{"formula": "LiPtAl2", "sg": "Fm-3m", "case": "compare: elements", "xc": "PBEsol", "band gap in PBEsol [eV]": 0.00}